Simulation summary

| compound | space group | system | theory | electron affinity [eV] |
|---|---|---|---|---|
| CsPb2Cl5 | Immm | (100) surface, 4.3 Å film | HSE06 | 2.2 |